First-principles data

## Rh2SnTe [Pmn21], (101) face
r²SCAN results
remark: on the Te side of (101), nearest to Rh
Ea(H2(g) dissociative adsorption, r2SCAN): 0.05 eV
r2SCAN transition-state energy for H2 dissociation: 0.05 eV

## Ba2NiPtO6 [P31m], no spin
r2SCAN+U results
theoretical Eg: 1.41 eV

## CsSc2Zr2N5 [P21/m]
r²SCAN results
bulk modulus B: 51 GPa

## Li4ZnTeO6 [Fddd]
HSE06 results
theoretical direct band gap: 4.40 eV
calculated density: 4.79 g/cm^3
formation energy with respect to competing phases: 10 meV per atom

## Tl2Ta2O7 [Imma]
r²SCAN results
calculated density: 9.76 g/cm^3
formation energy with respect to competing phases: 25 meV per atom
atomization energy per atom: 5.92 eV per atom

## Ca3ZnGe3 [C2/m]
r²SCAN results
bulk modulus B: 54 GPa

## Sc6Co2Ga [Immm]
r²SCAN results
calculated density: 4.34 g/cm^3
formation energy with respect to competing phases: 28 meV per atom
atomization energy per atom: 4.35 eV per atom
Fermi-level density of states: 0.74 per eV per atom

## LuSc2WRu4 [I4/mmm], (101) face
r²SCAN results
γ_surf: 2.24 J/m^2

## LaYSc2O6 [Pmc21]
PBE0 results
formation energy from the elements: -3.70 eV per atom

## MoC [P42mc]
r²SCAN results
formation energy from the elements: -0.14 eV per atom
lab value: MoC (phase not stated): formation enthalpy -2 kcal/mol (298 K)

## BiIn2O3F3 [P21/c], (131) surface
r2SCAN+rVV10 results
γ_surf: 0.74 J/m^2

## ordered Ga0.5Al1.5O3 [Pc]
r2SCAN, of the electrons alone, at long wavelengths results
n: 1.853
refractive index anisotropy (Δn): 0.023

## TlVO3 [P-1]
r²SCAN results
G-modulus: 11 GPa
Young's modulus: 28 GPa

## Ba3Mg4Ir4 [I4/mmm]
r2SCAN+rVV10 results
remark: with spin-orbit coupling
formation energy with respect to competing phases: 78 meV per atom

## BaAg2SiSe3S [Cm]
r²SCAN results
calculated density: 5.29 g/cm^3
formation energy with respect to competing phases: 10 meV per atom
atomization energy per atom: 3.83 eV per atom

## Nb2S3 [Pnma]
r²SCAN results
formation energy from the elements: -1.27 eV per atom